antipolar orthorhombic (Pbca) ZrO2 with Ge on 6.25% of the cation sites and uncompensated vacancies on 1.56% of the O sites, stress-free, one quasi-random Zr30Ge2O63 cell; DFT (LDA) (remark: not checked against measurements); energy relative to the polar Pca21 phase: -7.9 meV per formula unit
Be-substituted Pbca HfO2 (antipolar orthorhombic), Be/(all cations) = 9.38%, compensating O vacancy site fraction = 4.69%, zero external stress, random alloy modelled by one Hf29Be3O61 SQS; DFT-r2SCAN (remark: not checked against measurements; the polar phase is strongly distorted; a more distorted form of the stress-free polar phase is lower); energy relative to the polar Pca21 phase: -10.5 meV per formula unit
monoclinic (P21/c) ZrO2 with Sn on 25% of the cation sites, stress-free, one quasi-random Zr24Sn8O64 cell; DFT-PBEsol (remark: not checked against measurements); energy relative to the polar Pca21 phase: -38.0 meV per formula unit
antipolar o-HfO2 (Pbca) with C substituted at 3.12% of the cation sites, zero external stress, random alloy modelled by one Hf31CO64 SQS; r2SCAN+rVV10 (remark: not checked against measurements); energy relative to the polar Pca21 phase: -15.2 meV per formula unit
antipolar o-ZrO2 (Pbca) with Te substituted at 6.25% of the cation sites, zero external stress, random alloy modelled by one Zr30Te2O64 SQS; DFT (LDA) (remark: not checked against measurements); energy relative to the polar Pca21 phase: -5.3 meV per formula unit
tetragonal P42/nmc phase of ZrO2 with Gd (12.5% of cation sites) and Si (6.25% of cation sites), charge-balanced by vacancies on 3.12% of the O sublattice, zero external stress, random alloy modelled by one Zr26Gd4Si2O62 SQS; DFT (LDA) (remark: the same calculation in r2SCAN+rVV10 missed its lab check; the polar phase is strongly distorted; the tetragonal cell is distorted, and is tetragonal only on average); energy relative to the polar Pca21 phase: -75.3 meV per formula unit
tetragonal P42/nmc phase of HfO2 with Gd (3.12% of cation sites) and Sc (3.12% of cation sites), charge-balanced by vacancies on 1.56% of the O sublattice, zero external stress, random alloy modelled by one Hf30GdScO63 SQS; HSE06 on r2SCAN+rVV10 geometries (remark: the same calculation in r2SCAN+rVV10 missed its lab check; the tetragonal cell is distorted, and is tetragonal only on average); energy relative to the polar Pca21 phase: 33.6 meV per formula unit
tetragonal (P42/nmc) HfO2 with La on 6.25% of the cation sites and Mo on 3.12% of the cation sites, stress-free, one quasi-random Hf29La2MoO64 cell; r2SCAN+rVV10 (remark: this method missed its lab check; the tetragonal cell is distorted, and is tetragonal only on average); energy relative to the polar Pca21 phase: 29.0 meV per formula unit
tetragonal (P42/nmc) phase of HfO2 doped with Al on 18.8% of cation sites, with 4.69% of the O sites vacant for charge compensation, zero external stress, random alloy modelled by one Hf26Al6O61 SQS; HSE06 on r2SCAN+rVV10 geometries (remark: the same calculation in r2SCAN+rVV10 missed its lab check; the polar phase is strongly distorted; the tetragonal cell is distorted, and is tetragonal only on average); energy relative to the polar Pca21 phase: -79.0 meV per formula unit
antipolar orthorhombic (Pbca) Hf0.5Zr0.5O2 with Y on 6.25% of the cation sites, Ga on 6.25% of the cation sites and compensating vacancies on 3.12% of the O sites, stress-free, one quasi-random Hf14Zr14Y2Ga2O62 cell; DFT-r2SCAN (remark: not checked against measurements); energy relative to the polar Pca21 phase: 5.3 meV per formula unit
In+Ta co-substituted Hf0.5Zr0.5O2 with the tetragonal P42/nmc structure (cation-site fractions: 3.12% In, 3.12% Ta), zero external stress, random alloy modelled by one Hf15Zr15InTaO64 SQS; DFT-PBEsol (remark: the same calculation in r2SCAN+rVV10 missed its lab check); energy relative to the polar Pca21 phase: 50.8 meV per formula unit
tetragonal (P42/nmc) Hf0.5Zr0.5O2 with Al on 12.5% of the cation sites, Ti on 6.25% of the cation sites and compensating vacancies on 3.12% of the O sites, stress-free, one quasi-random Hf13Zr13Al4Ti2O62 cell; DFT-r2SCAN (remark: the same calculation in r2SCAN+rVV10 missed its lab check; a more distorted form of the stress-free polar phase is lower); energy relative to the polar Pca21 phase: -41.1 meV per formula unit
scandium- and fluorine-doped HfO2 in the nonpolar Pbcn o-phase (12.5% of cation sites and 6.25% of anion sites, respectively), zero external stress, random alloy modelled by one Hf28Sc4O60F4 SQS; DFT (LDA) (remark: not checked against measurements); energy relative to the polar Pca21 phase: 126.7 meV per formula unit
ZrO2 + 3.12 at.% La + 3.12 at.% Nb (cation basis), orthorhombic Pbca, antipolar, zero external stress, random alloy modelled by one Zr30LaNbO64 SQS; HSE06 on r2SCAN+rVV10 geometries (remark: not checked against measurements); energy relative to the polar Pca21 phase: -6.8 meV per formula unit
monoclinic P21/c ZrO2 with 3.12% cation-site Mg doping and 1.56% of O sites vacant for charge compensation, zero external stress, random alloy modelled by one Zr31MgO63 SQS; DFT-PBEsol (remark: not checked against measurements); energy relative to the polar Pca21 phase: -51.2 meV per formula unit
nonpolar orthorhombic Pbcn polymorph of HfO2 at cation fractions of 12.5% In and 12.5% Nb, zero external stress, random alloy modelled by one Hf24In4Nb4O64 SQS; r2SCAN+rVV10 (remark: not checked against measurements); energy relative to the polar Pca21 phase: 28.4 meV per formula unit
nonpolar orthorhombic Pbcn polymorph of HfO2 at cation fractions of 6.25% Al and 6.25% Nb, zero external stress, random alloy modelled by one Hf28Al2Nb2O64 SQS; HSE06 on r2SCAN+rVV10 geometries (remark: not checked against measurements); energy relative to the polar Pca21 phase: -33.7 meV per formula unit
antipolar orthorhombic (Pbca) HfO2 with Zr on 50% of the cation sites, with the dopants filling adjacent cation planes in turn, normal to the polar phase's a axis, Hf16Zr16O64 cell at its equilibrium lattice parameters; HSE06 on r2SCAN+rVV10 geometries (remark: not checked against measurements); energy relative to the polar Pca21 phase: -10.6 meV per formula unit
antipolar orthorhombic (Pbca) HfO2 with Al on 6.25% of the cation sites and Ta on 6.25% of the cation sites, stress-free, one quasi-random Hf28Al2Ta2O64 cell; DFT-PBEsol (remark: not checked against measurements); energy relative to the polar Pca21 phase: 0.5 meV per formula unit
monoclinic (P21/c) Hf0.5Zr0.5O2 with Cd on 3.12% of the cation sites and compensating vacancies on 1.56% of the O sites, stress-free, one quasi-random Zr16Hf15CdO63 cell; DFT-PBEsol (remark: not checked against measurements); energy relative to the polar Pca21 phase: -53.1 meV per formula unit
Gd-substituted Pbca HfO2 (antipolar orthorhombic), Gd/(all cations) = 6.25%, compensating O vacancy site fraction = 1.56%, zero external stress, random alloy modelled by one Hf30Gd2O63 SQS; HSE06 on r2SCAN+rVV10 geometries (remark: not checked against measurements); energy relative to the polar Pca21 phase: -10.0 meV per formula unit
oxygen-deficient antipolar Pbca HfO2 with cation fractions of 6.25% Y and 3.12% Ti compensated by vacancies at 1.56% of the oxygen positions, zero external stress, random alloy modelled by one Hf29Y2TiO63 SQS; DFT-r2SCAN (remark: not checked against measurements); energy relative to the polar Pca21 phase: -14.6 meV per formula unit
Ce-doped t-HfO2 (P42/nmc) at 12.5% of cation sites, with dopants filling successive neighbouring cation planes perpendicular to the polar-phase c axis, Hf28Ce4O64 cell at its equilibrium lattice parameters; DFT-r2SCAN (remark: the same calculation in r2SCAN+rVV10 missed its lab check; the tetragonal cell is distorted, and is tetragonal only on average); energy relative to the polar Pca21 phase: 38.9 meV per formula unit
HfO2 in the monoclinic P21/c phase with cation-site fractions of 12.5% Gd and 6.25% Ce and a compensating O-site vacancy fraction of 3.12%, zero external stress, random alloy modelled by one Hf26Gd4Ce2O62 SQS; r2SCAN+rVV10 (remark: not checked against measurements; the polar phase is strongly distorted); energy relative to the polar Pca21 phase: 14.7 meV per formula unit